Simulation summary

compound  symmetry  theory  result
Ga2 Ti3 Zn1  P4/mmm  DFT (r2SCAN)  states at the Fermi level per eV per atom of its element (Ti 3d) 0.71; states at the Fermi level per eV per atom of its element (Zn 3d) 0.013; states at the Fermi level per eV per atom of its element (Ga 4s) 0.011; states at the Fermi level per eV per atom of its element (Ga 4p) 0.14
Cr1 Mo2 W6  Fmmm  DFT (r2SCAN)  states at the Fermi level per eV per atom of its element (W 5d) 0.36; states at the Fermi level per eV per atom of its element (Mo 4d) 0.37; states at the Fermi level per eV per atom of its element (Cr 3d) 0.73
Au1 Ba1 In1 Pd1  R3m  DFT (r2SCAN)  states at the Fermi level per eV per atom of its element (Ba 5d) 0.40; states at the Fermi level per eV per atom of its element (Pd 4d) 0.20; states at the Fermi level per eV per atom of its element (Au 5d) 0.074; states at the Fermi level per eV per atom of its element (In 5s) 0.050; states at the Fermi level per eV per atom of its element (In 5p) 0.83
Al1 Si3 Y3  Cmcm  DFT (r2SCAN)  states at the Fermi level per eV per atom of its element (Y 4d) 0.73; states at the Fermi level per eV per atom of its element (Al 3p) 0.15; states at the Fermi level per eV per atom of its element (Si 3p) 0.19
Cu8 Mn1  I4/mmm  DFT (r2SCAN)  states at the Fermi level per eV per atom of its element (Mn 3d) 0.45; states at the Fermi level per eV per atom of its element (Cu 3d) 0.11
Al5 In1 La5  P-6m2  DFT (r2SCAN)  states at the Fermi level per eV per atom of its element (La 5d) 0.93; states at the Fermi level per eV per atom of its element (La 4f) 0.093; states at the Fermi level per eV per atom of its element (In 5s) 0.035; states at the Fermi level per eV per atom of its element (In 5p) 0.32; states at the Fermi level per eV per atom of its element (Al 3p) 0.28
Li2 P2 Pt1  P4/mbm  DFT (r2SCAN)  states at the Fermi level per eV per atom of its element (Pt 5d) 0.34; states at the Fermi level per eV per atom of its element (P 3p) 0.27
La2RhAuZn  P21/m  DFT (r2SCAN)  states at the Fermi level per eV per atom of its element (La 5d) 0.81; states at the Fermi level per eV per atom of its element (La 4f) 0.090; states at the Fermi level per eV per atom of its element (Rh 4d) 0.23; states at the Fermi level per eV per atom of its element (Au 5d) 0.047; states at the Fermi level per eV per atom of its element (Zn 3d) 0.006
Ac5TlAl5  P-6m2  DFT (r2SCAN)  states at the Fermi level per eV per atom of its element (Ac 6d) 0.86; states at the Fermi level per eV per atom of its element (Ac 5f) 0.11; states at the Fermi level per eV per atom of its element (Tl 6s) 0.030; states at the Fermi level per eV per atom of its element (Tl 6p) 0.22; states at the Fermi level per eV per atom of its element (Al 3p) 0.28
Cu4 Ga1 Zn3  P4/mmm  DFT (r2SCAN)  states at the Fermi level per eV per atom of its element (Cu 3d) 0.065; states at the Fermi level per eV per atom of its element (Zn 3d) 0.007; states at the Fermi level per eV per atom of its element (Ga 4s) 0.062; states at the Fermi level per eV per atom of its element (Ga 4p) 0.35
In5 Mg6  Cmmm  DFT (r2SCAN)  states at the Fermi level per eV per atom of its element (In 5s) 0.11; states at the Fermi level per eV per atom of its element (In 5p) 0.48
Co1 Er1 Ga1  Pnma  DFT (r2SCAN)  states at the Fermi level per eV per atom of its element (Er 5d) 0.60; states at the Fermi level per eV per atom of its element (Co 3d) 0.72; states at the Fermi level per eV per atom of its element (Ga 4s) 0.026; states at the Fermi level per eV per atom of its element (Ga 4p) 0.37
S3 U1 Zr1  Pnma  DFT (r2SCAN)  states at the Fermi level per eV per atom of its element (U 6d) 0.17; states at the Fermi level per eV per atom of its element (U 5f) 0.88; states at the Fermi level per eV per atom of its element (Zr 4d) 0.61; states at the Fermi level per eV per atom of its element (S 3p) 0.045
Zr5ZnSb9  P4/n  DFT (r2SCAN)  states at the Fermi level per eV per atom of its element (Zr 4d) 0.47; states at the Fermi level per eV per atom of its element (Zn 3d) 0.010; states at the Fermi level per eV per atom of its element (Sb 5s) 0.022; states at the Fermi level per eV per atom of its element (Sb 5p) 0.18
Br1 Rh2 Sr2  P63/mmc  r2SCAN+rVV10  states at the Fermi level per eV per atom of its element (Sr 4d) 0.18; states at the Fermi level per eV per atom of its element (Rh 4d) 0.92; states at the Fermi level per eV per atom of its element (Br 4p) 0.018
Pd1 Rh1 Sn1  Pnma  DFT (r2SCAN)  states at the Fermi level per eV per atom of its element (Rh 4d) 0.79; states at the Fermi level per eV per atom of its element (Pd 4d) 0.38; states at the Fermi level per eV per atom of its element (Sn 5s) 0.062; states at the Fermi level per eV per atom of its element (Sn 5p) 0.36
Ag3 In1 Zn1  P-1  DFT (r2SCAN)  states at the Fermi level per eV per atom of its element (Ag 4d) 0.034; states at the Fermi level per eV per atom of its element (Zn 3d) 0.005; states at the Fermi level per eV per atom of its element (In 5s) 0.085; states at the Fermi level per eV per atom of its element (In 5p) 0.36
Ag2 In2 Zn1  C2/c  DFT (r2SCAN)  states at the Fermi level per eV per atom of its element (Ag 4d) 0.052; states at the Fermi level per eV per atom of its element (Zn 3d) 0.006; states at the Fermi level per eV per atom of its element (In 5s) 0.15; states at the Fermi level per eV per atom of its element (In 5p) 0.35
B2 Fe1 Mg2 Rh5  P4/mbm  DFT (r2SCAN)  states at the Fermi level per eV per atom of its element (Fe 3d) 0.22; states at the Fermi level per eV per atom of its element (Rh 4d) 0.31; states at the Fermi level per eV per atom of its element (B 2p) 0.14
Al1 Ru2 Sc8  Imm2  DFT (r2SCAN)  states at the Fermi level per eV per atom of its element (Sc 3d) 0.70; states at the Fermi level per eV per atom of its element (Ru 4d) 0.23; states at the Fermi level per eV per atom of its element (Al 3p) 0.18
Au6 Ca1 Sn1  P-1  DFT (r2SCAN)  states at the Fermi level per eV per atom of its element (Ca 3d) 0.27; states at the Fermi level per eV per atom of its element (Au 5d) 0.080; states at the Fermi level per eV per atom of its element (Sn 5s) 0.11; states at the Fermi level per eV per atom of its element (Sn 5p) 0.55
Au1 Pt6 W1  P4/mmm  DFT (r2SCAN)  states at the Fermi level per eV per atom of its element (W 5d) 0.72; states at the Fermi level per eV per atom of its element (Pt 5d) 0.59; states at the Fermi level per eV per atom of its element (Au 5d) 0.32
HfMnNiAl5  I4mm  DFT (r2SCAN)  states at the Fermi level per eV per atom of its element (Hf 5d) 0.67; states at the Fermi level per eV per atom of its element (Mn 3d) 1.62; states at the Fermi level per eV per atom of its element (Ni 3d) 0.73; states at the Fermi level per eV per atom of its element (Al 3p) 0.21
Au1 Ir1 La6 Ru2  R3  DFT (r2SCAN)  states at the Fermi level per eV per atom of its element (La 5d) 0.47; states at the Fermi level per eV per atom of its element (La 4f) 0.050; states at the Fermi level per eV per atom of its element (Ru 4d) 0.20; states at the Fermi level per eV per atom of its element (Ir 5d) 0.10; states at the Fermi level per eV per atom of its element (Au 5d) 0.029